r²SCAN+rVV10 run on AlN in F-43m, Ge substituting for Al, 1 in 27 (remark: doubtful) finished: total magnetization of the cell = 0.333 μB, highest spin moment of any atom = 0.008 μB